When the (10-10) surface of AlCu (R-3m) (5.6 Å film) is calculated with GGA-PBEsol, the work function is 4.44 eV.